adsorbate-free Cu (110) facet, Al atom (in C2H6Al; bonded to 2 C, and to 5 Cu of the surface) of the adsorbed product of the step AlMe3 → AlMe2* + Me*, surface coverage 0.93 nm⁻² by r²SCAN ΔSCF on r²SCAN+rVV10 geometries (remark: its lab check passed, but had no case like this; its calibration, in a metal, may not carry over; the product may have lower forms) → binding energy of the Al 2p3/2 photoemission line (zero at the Fermi level, calibrated using one measured line) 72.60 eV
F/AlN(0001) at θ = 0.75 F per surface Al, surface Al atom (bonded to 3 N, and to O of the adsorbate; 1.8 Å below the adsorbate-free surface's top heavy atom) beside intact adsorbed H2O, surface coverage 1.00 nm⁻² by PBEsol ΔSCF on r²SCAN+rVV10 geometries (remark: its lab check passed, but had no case like this; the slab has an unscreened polarization field; the slab's own field lowers the top's lines by roughly 0.55 eV against the substrate's; its calibration, in a metal, may not carry over; a bond of the surface opens) → Al 2p3/2 binding energy (referenced to the vacuum level of the adsorbate-free surface, calibrated to one measured line) 80.15 eV